(111) vacancy-ordered double perovskite Cs2SnBr6 surface, t_film = 18.7 Å by r²SCAN -> electron affinity 4.6 eV
Mg3Zn2CdS3Se3 (space group P31m) by GGA-PBEsol -> density 3.838 g/cm³, mean distance to the nearest neighbour 2.411 Å, lattice constant a 7.033 Å, lattice constant c 6.556 Å, mean distance from Cd to its 4 nearest neighbours 2.606 Å, mean distance from Zn to its 4 nearest neighbours 2.410 Å
(110) tetragonal WSi2 surface (space group I4/mmm), t_film = 11.3 Å by DFT-LDA -> density of states within about 0.2 eV of the Fermi level 0.470 states/eV per atom
AgAl6 (space group R-3), Cd substituting for Ag, 1 in 4 by GGA-PBEsol -> lattice constant a 7.571 Å, lattice constant c 7.001 Å, mean distance from the doped site to its 12 nearest neighbours 2.898 Å, change in volume per atom 1.159 %
Ni2AsSb (space group P-6m2), (11-20) surface, 3.8 Å film by GGA-PBEsol -> work function 4.4 eV
(100) tetragonal NbWO4 surface (space group P-421m), t_film = 4.9 Å by r²SCAN -> density of states within about 0.2 eV of the Fermi level 0.422 states/eV per atom
rock-salt GeTe (space group Fm-3m), (100) surface, 6.0 Å film by DFT-LDA -> electron affinity 3.6 eV [experimental value: GeTe (R3m): electron affinity = 4.2 eV (2e+20 carriers per cm³, from Al-Al2O3-GeTe junction, tunnelling)]
(100) orthorhombic GaAlN2 surface (space group Pmn21), t_film = 6.3 Å by GGA-PBE -> theoretical smallest direct gap 2.202 eV
2H-GaCuO2, neutral vacant O site, 32-atom cell, chemical potentials of the pure elements by PBE+D4 (remark: doubtful: it includes the strain energy of another functional's geometry) -> formation energy 4.6 eV
trigonal TiSiO4 (space group P321) by GGA-PBE -> formation energy -2.8 eV per atom
tetragonal NiAgCu2 (space group P4mm) by r²SCAN -> formation energy 0.1 eV per atom
cubic YCuZn2 (space group Fm-3m) by GGA-PBE -> density 6.747 g/cm³, mean distance to the nearest neighbour 2.829 Å, lattice constant a 6.533 Å, mean distance from Y to its 8 nearest neighbours 2.829 Å, mean distance from Cu to its 8 nearest neighbours 2.829 Å